Simulation summary

We ran r2SCAN+rVV10 on SrCaTe4 [P4/nbm] and found that its highest phonon frequency ω_max is 212 cm-1, its highest zone-centre LO frequency is 212 cm-1, its average phonon frequency is 104 cm-1, its θD (from mean phonon frequency) is 200 K, its maximum phonon gap is 0 cm-1 and its energy of zero-point lattice vibrations is 19.4 meV/atom.
We ran r2SCAN with spin–orbit coupling on conduction electrons in tetragonal Al2SiS [I-42d] and found that its thermoelectric power at 900 K and a carrier density of 1e+18 cm⁻³ is -596 μV/K, its thermoelectric power at 900 K and a carrier density of 1e+19 cm⁻³ is -399 μV/K, its thermoelectric power at 900 K and a carrier density of 1e+20 cm⁻³ is -215 μV/K and its thermoelectric power at 900 K and a carrier density of 1e+21 cm⁻³ is -83 μV/K.
When S [P3221] is calculated with r2SCAN and r2SCAN+rVV10 (remark: signs depend on the cell's orientation), the lattice-mediated part of the Pockels coefficient r11 is -0.18 pm/V and the lattice-mediated part of the Pockels coefficient r41 is -0.06 pm/V.
When monoclinic YbO(OH) is calculated with r2SCAN and HSE06, the high-frequency dielectric constant is 3.42, the ionic dielectric constant ε_ion is 12.3, the optical index n is 1.85, the birefringence magnitude is 0.061, the reflectivity below the band gap is 0.089 and the electronic polarizability is 4.46 Å³ per formula unit.
We ran r2SCAN+U on tavorite-type LiV(PO4)F and found that its highest phonon frequency ω_max is 1194 cm-1, its highest zone-centre LO frequency is 1177 cm-1, its average phonon frequency is 458 cm-1, its θD (from mean phonon frequency) is 878 K, its maximum phonon gap is 269 cm-1 and its energy of zero-point lattice vibrations is 85.2 meV/atom.
When β-HfMo2O8 (T = 600 K) is calculated with r2SCAN meta-GGA, the a-axis lattice thermal conductivity is 1.6 W m-1 K-1, the b-axis lattice thermal conductivity is 1.3 W m-1 K-1 and the c-axis lattice thermal conductivity is 1.6 W m-1 K-1.
When tetragonal KLiTe [P4/nmm] is calculated with r2SCAN and r2SCAN+rVV10, the high-frequency dielectric constant is 4.12, the ionic dielectric constant ε_ion is 3.52, the optical index n is 2.03, the birefringence magnitude is 0.062, the reflectivity below the band gap is 0.116 and the electronic polarizability is 10.7 Å³ per formula unit.
We ran r2SCAN with spin–orbit coupling on orthorhombic Ag2HgSiSe2S2 [Fmm2] (remark: The undoped crystal's own electrons and holes change the coefficient by 10 μV/K or more up to 10¹⁸ per cm³ at 600 K and up to 10¹⁹ at 900 K, and the second set's often at heavier doping and lower temperature too. Those values, of which some even have their sign reversed, hang on the gap, and on giving electrons and holes the same relaxation time. r2SCAN usually makes a gap too narrow. HSE06 gives these bands a gap of 1.08 eV) and found that its undoped Seebeck coefficient at 300 K in the density-of-states scattering model is -746 μV/K, its undoped Seebeck coefficient at 600 K in the density-of-states scattering model is -370 μV/K and its undoped Seebeck coefficient at 900 K in the density-of-states scattering model is -245 μV/K.